Computed values

| Compound | Space group | Case | Theory | Result | observed |
|---|---|---|---|---|---|
| iridium platinum copper silicide (Ir₃Pt₁₉Cu₂Si₁₂) | P4̄2m | (113) facet | DFT-r2SCAN | r2SCAN energy change on adsorption of CH₄ without dissociation -0.17 eV | - |
| Al₂Ge₃O₉ | P1̄ | - | DFT-r2SCAN | formation enthalpy -2.32 eV per atom | - |
| tantalum oxide (Ta₂O₅) | Pnma | Zr_Ta defect | the study of a defect (r²SCAN, against HSE06's band edges, with one trapped carrier's self-interaction removed) | dopant formation energy at mid-gap 1.16 eV | - |
| tin niobium sulfide (SnNb₇S₁₆) | Pmma | - | DFT-HSE06 | computed band gap E_g 0.28 eV | - |
| Sc2Co3Ge | P63/mmc | - | DFT-r2SCAN | cell volume per atom 14.4 Å³/atom | - |
| monoclinic InGaO₃ | C2/m | ion: H, by: interstitial, directions: 1 | r²SCAN (on a learned potential's structures, which DFT didn't relax again where its forces were small, with any size correction from that potential's own relaxations) | lowest energy barrier for long-range migration of interstitial H 0.3 eV | - |
| Nb₃Se₈Br₄ | P2/m | - | r²SCAN+rVV10, with faces that a learned potential relaxed and DFT didn't | E_f (5 nm NP, from slabs relaxed by MLIP, not DFT) -0.744 eV per atom | - |
| nickel tin oxide (Ni₂SnO₄) | Fd3̄m | - | r²SCAN+U | cell volume per atom 11.2 Å³/atom | - |
| kotoite-type Ni₃(BO₃)₂ | - | - | DFT-HSE06 | computed band gap E_g 4.89 eV | - |
| Nb11Pd | P4/mmm | - | DFT-r2SCAN | crystal density 8.82 g/cm³; atomisation energy per atom 6.31 eV per atom; D(E_F) 0.90 per eV per atom | - |
| intermetallic Hf₁₆Ni₃₁AgAl₁₆ | I4̄3m | - | DFT-r2SCAN | crystal density 9.73 g/cm³; energy relative to competing phases 31 meV/atom; atomisation energy per atom 5.40 eV per atom; D(E_F) 0.69 per eV per atom | - |
| La3AsN | Pnma | - | DFT-r2SCAN | crystal density 6.64 g/cm³; atomisation energy per atom 5.19 eV per atom; D(E_F) 0.588 per eV per atom | - |
| tin sulfide (SnS) | P2₁/m | - | r²SCAN+rVV10 | crystal density 5.17 g/cm³; atomisation energy per atom 3.78 eV per atom | SnS (Pnma): cohesive energy 682 kJ/mol (heats of formation); SnS (herzenbergite, GeS type, Pnma): density 5.197 g/cm³ (298 K, X-ray diffraction) |
| intermetallic Ca₃Au₄Ga₇ | Immm | - | DFT-r2SCAN | cell volume per atom 19.8 Å³/atom | - |
| scandium hafnium oxide (Sc₄Hf₃O₁₂) | R3 | - | DFT-r2SCAN | elastic shear modulus 85 GPa; modulus of elasticity in tension 223 GPa | - |
| Ra2OsO6 | Pnnm | - | DFT-r2SCAN | elastic shear modulus 34 GPa; modulus of elasticity in tension 89 GPa | - |